Computed values

With r²SCAN+U+rVV10 shifted to the HSE06 gap, we obtain for monoclinic MnIn2Cl2F2 (C2/m) a RI (long-wavelength limit) of 2.14, an ε_inf of 4.57, a n at 589 nm of 2.30, a long-wavelength Δn of 0.243, a 589 nm birefringence of 0.384 and an Abbe no. of 8.3. Calculations on rhombohedral CsEu(SeO4)2 (R-3) with r²SCAN shifted to the HSE06 gap yield a RI (long-wavelength limit) of 1.63, an ε_inf of 2.67, a n at 589 nm of 1.66, a long-wavelength Δn of 0.026, a 589 nm birefringence of 0.033 and an Abbe no. of 28. Calculations on SrAg2HfF8 (Pmmm) with r²SCAN shifted to the HSE06 gap yield a RI (long-wavelength limit) of 1.58, an ε_inf of 2.51, a n at 589 nm of 1.60, a long-wavelength Δn of 0.008, a 589 nm birefringence of 0.009 and an Abbe no. of 68. Calculations on orthorhombic Cs2Mn3Te4 (Ibam) with r²SCAN+rVV10 shifted to the HSE06 gap yield a RI (long-wavelength limit) of 2.32, an ε_inf of 5.38, a n at 589 nm of 2.48, a long-wavelength Δn of 0.060, a 589 nm birefringence of 0.082 and an Abbe no. of 9.4. With r²SCAN+rVV10 shifted to the HSE06 gap, we obtain for alpha-SrBr2 a RI (long-wavelength limit) of 1.84, an ε_inf of 3.38, a n at 589 nm of 1.87, a long-wavelength Δn of 0.016, a 589 nm birefringence of 0.017 and an Abbe no. of 34. With r²SCAN+rVV10 shifted to the HSE06 gap, we obtain for La3ScS6 (P21/m) a RI (long-wavelength limit) of 2.55, an ε_inf of 6.50, a n at 589 nm of 2.76, a long-wavelength Δn of 0.015, a 589 nm birefringence of 0.021 and a photon energy hν at the 1 per micron onset of direct absorption of 2.47 eV. With r²SCAN+rVV10 shifted to the HSE06 gap, we obtain for orthorhombic Ba2CdPuS5 (Cmc2_1) a RI (long-wavelength limit) of 2.48, an ε_inf of 6.13, a n at 589 nm of 2.62, a long-wavelength Δn of 0.178, a 589 nm birefringence of 0.332 and a photon energy hν at the 1 per micron onset of direct absorption of 1.65 eV. Calculations on monoclinic Li5GeP3 (P2_1/c) with r²SCAN shifted to the HSE06 gap yield a RI (long-wavelength limit) of 2.86, an ε_inf of 8.20, a n at 589 nm of 3.39, a long-wavelength Δn of 0.043, a 589 nm birefringence of 0.130 and a photon energy hν at the 1 per micron onset of direct absorption of 2.03 eV. With r²SCAN+U+rVV10 shifted to the HSE06 gap, we obtain for rhombohedral AgVI3 (R-3) a RI (long-wavelength limit) of 2.20, an ε_inf of 4.84, a n at 589 nm of 2.29, a long-wavelength Δn of 0.132, a 589 nm birefringence of 0.157 and an Abbe no. of 18. With r²SCAN+rVV10 shifted to the HSE06 gap, we obtain for rhombohedral CsNa2Au3Sb2 (R-3m) a RI (long-wavelength limit) of 3.94, an ε_inf of 15.5, a n at 589 nm of 4.14, a long-wavelength Δn of 0.339, a 589 nm birefringence of 0.046 and a photon energy hν at the 1 per micron onset of direct absorption of 0.61 eV. With r²SCAN shifted to the HSE06 gap, we obtain for orthorhombic Pb2FePuO8 (Cmmm) a RI (long-wavelength limit) of 2.35, an ε_inf of 5.51, a n at 589 nm of 2.50, a long-wavelength Δn of 0.240, a 589 nm birefringence of 0.278 and a photon energy hν at the 1 per micron onset of direct absorption of 2.64 eV. With r²SCAN shifted to the HSE06 gap, we obtain for monoclinic TlHgRu2O8 (C2/m) a RI (long-wavelength limit) of 3.88, an ε_inf of 15.1, a n at 589 nm of 2.47, a long-wavelength Δn of 1.498, a 589 nm birefringence of 0.835 and a photon energy hν at the 1 per micron onset of direct absorption of 0.54 eV. With r²SCAN shifted to the HSE06 gap, we obtain for RhOF (P21) a RI (long-wavelength limit) of 3.17, an ε_inf of 10.0, a n at 589 nm of 2.90, a long-wavelength Δn of 0.596, a 589 nm birefringence of 1.153 and a photon energy hν at the 1 per micron onset of direct absorption of 1.73 eV. With r²SCAN shifted to the HSE06 gap, we obtain for orthorhombic Nd2O2(CO3) (Cmcm) a RI (long-wavelength limit) of 1.86, an ε_inf of 3.45, a n at 589 nm of 1.88, a long-wavelength Δn of 0.087, a 589 nm birefringence of 0.092 and an Abbe no. of 48. With r²SCAN+U shifted to the HSE06 gap, we obtain for trigonal Ca2MnO3 (P-3m1) a RI (long-wavelength limit) of 1.90, an ε_inf of 3.60, a n at 589 nm of 1.93, a long-wavelength Δn of 0.010, a 589 nm birefringence of 0.012 and an Abbe no. of 38. With r²SCAN shifted to the HSE06 gap, we obtain for trigonal Cr2S3 (P-3) a RI (long-wavelength limit) of 3.29, an ε_inf of 10.8, a n at 589 nm of 4.00, a long-wavelength Δn of 0.023, a 589 nm birefringence of 0.004 and a photon energy hν at the 1 per micron onset of direct absorption of 1.38 eV. With r²SCAN+rVV10 shifted to the HSE06 gap, we obtain for Rb2MgCdAs2 (P-4m2) a RI (long-wavelength limit) of 2.73, an ε_inf of 7.45, a n at 589 nm of 3.09, a long-wavelength Δn of 0.137, a 589 nm birefringence of 0.038 and a photon energy hν at the 1 per micron onset of direct absorption of 1.31 eV. Calculations on orthorhombic Li4Ba2SrAs4 (Immm) with r²SCAN shifted to the HSE06 gap yield a RI (long-wavelength limit) of 2.88, an ε_inf of 8.32, a n at 589 nm of 3.14, a long-wavelength Δn of 0.124, a 589 nm birefringence of 0.068 and a photon energy hν at the 1 per micron onset of direct absorption of 1.68 eV. With r²SCAN+rVV10 shifted to the HSE06 gap, we obtain for orthorhombic Ba2CrSe4 (Pnma) a RI (long-wavelength limit) of 2.78, an ε_inf of 7.74, a n at 589 nm of 2.48, a long-wavelength Δn of 0.231, a 589 nm birefringence of 0.202 and a photon energy hν at the 1 per micron onset of direct absorption of 1.29 eV. Calculations on monoclinic C8H7NO6 (P2_1/m) with r²SCAN+rVV10 shifted to the HSE06 gap yield a RI (long-wavelength limit) of 1.69, an ε_inf of 2.87, a n at 589 nm of 1.72, a long-wavelength Δn of 0.393, a 589 nm birefringence of 0.424 and an Abbe no. of 31. Calculations on Li2ZrSe3 (C2/m) with r²SCAN shifted to the HSE06 gap yield a RI (long-wavelength limit) of 2.79, an ε_inf of 7.79, a n at 589 nm of 3.32, a long-wavelength Δn of 0.186, a 589 nm birefringence of 0.399 and a photon energy hν at the 1 per micron onset of direct absorption of 2.34 eV. Calculations on Ac2GeAt2 (R-3m) with r²SCAN shifted to the HSE06 gap with spin–orbit coupling yield a RI (long-wavelength limit) of 3.24, an ε_inf of 10.5, a n at 589 nm of 2.56, a long-wavelength Δn of 0.577, a 589 nm birefringence of 0.759 and a photon energy hν at the 1 per micron onset of direct absorption of 0.72 eV. Calculations on triclinic C9H12LiNO3 (P-1) with r²SCAN+rVV10 shifted to the HSE06 gap yield a RI (long-wavelength limit) of 1.65, an ε_inf of 2.72, a n at 589 nm of 1.67, a long-wavelength Δn of 0.208, a 589 nm birefringence of 0.230 and an Abbe no. of 37. With r²SCAN shifted to the HSE06 gap, we obtain for orthorhombic Cs2ZnSiO4 (Cmc2_1) a RI (long-wavelength limit) of 1.69, an ε_inf of 2.84, a n at 589 nm of 1.71, a long-wavelength Δn of 0.008, a 589 nm birefringence of 0.008 and an Abbe no. of 54.